DFT results

1. triclinic Hf$_{2}$O$_{3}$Se in P$\bar{1}$: r2SCAN+rVV10 net spin moment 0.0 μB per atom
2. cubic Bi in I$\bar{4}$3d: r2SCAN+rVV10 net spin moment 0.0 μB per atom